Simulation summary

With DFT (PBEsol), we obtain for ordered ZrGe$_{0.5}$Si$_{0.5}$S (P$\bar{4}$m2) (+1.6% biaxial strain in (001), no Poisson relaxation) a strain energy of 8.733 meV per atom and an average in-plane stress (σ$_{xx}$ + σ$_{yy}$)/2 (tensile > 0) of 5.003 GPa.